Simulation summary

| compound | space group | system | functional | remark | result |
|---|---|---|---|---|---|
| Ga₄In₂Au₃ | P3̄m1 | - | MACE-MPA-0 (machine-learned potential) | - | lowest optical phonon at the zone centre (negative if imaginary) 25.91 cm⁻¹ |
| Mg₃SSeTe | P3m1 | (112̄0) surface plane, 6.4 Å thick | DFT (r2SCAN) | - | ionization energy 5.9 eV |
| Mo₂S₃Se | Pm | freestanding sheet, 2 layers thick | rVV10 | doubtful | ionization energy 5.9 eV |
| PtSn2 | - | (111) film, about 11 Å thick, with In for the outermost Sn | DFT (PBEsol) | - | work function 4.2 eV |